Computed values

wurtzite AlN [P63mc], Ca on Al's site next to Zr on Al's site, charge -1, spin 1/2, about Cs symmetry, nucleus: N with 4 Al at 1.92 to 1.95 Å and 1 Zr at 2.73 Å, 2.73 Å from the atom with the most spin / DD-PBE0 on HSE06 geometries (remark: rough, as it's sensitive to the k-mesh) / isotropic ¹⁴N hyperfine coupling a: 3.05 MHz / axial ¹⁴N hyperfine coupling b (A∥ = a + 2b): 0.76 MHz